Calculated properties

single Au adatom on 3% biaxially tensile-strained Cu(111) | GGA-PBEsol (remark: not checked against measurements) | hopping diffusion barrier in the easiest direction: 0.075 eV